Li2PtPoO6 [Pnn2] | r²SCAN | effective electron mass in the c direction 0.55 mₑ | electron mass parallel to the b-axis 0.77 mₑ | electron effective mass along a 0.89 mₑ
Sr2RhPdGa4 [Amm2] | r²SCAN | interband ε2 at 0.5 eV 65 | interband ε2 at 0.75 eV 40 | interband ε2 at 1 eV 32 | interband ε2 at 1.25 eV 25 | interband ε2 at 1.5 eV 20 | interband ε2 at 2 eV 9.3
Nb2Cr4Si3C3 [C2/c] | r²SCAN | formation enthalpy -0.3 eV/atom
LiAcSiO4 [Pnma] | r²SCAN | formation enthalpy -3.2 eV/atom